Simulation summary

Task: estimate the r2SCAN+rVV10 result for the reaction [C6H6N]* + Hf(OiPr)4 → OiPr* + [C6H6N]Hf(OiPr)3 (Hf(OiPr)4 = tetraisopropoxohafnium) at a full inhibitor layer of aniline (bound by aniline + OH* → C6H6N* + H2O; 4.2 per nm²) on amorphous HfO2 with 6.7×10¹⁴ OH/cm² (1.19 nm² of surface per supercell) (remark: not checked against measurements; one patch of a glass that a learned potential made; the separated products may be too high).
Answer: ΔE, separated reactants → separated products 0.63 eV